We ran HSE06 on B substituting for C in Hf2Ru6C (Fm-3m) (1 in 4) and found that its substitution energy is -0.36 eV.

When a neutral S vacancy in Ti4GaC2S (P-6m2) (32-atom cell, from the pure elements) is calculated with r²SCAN, the defect formation energy is 3.75 eV.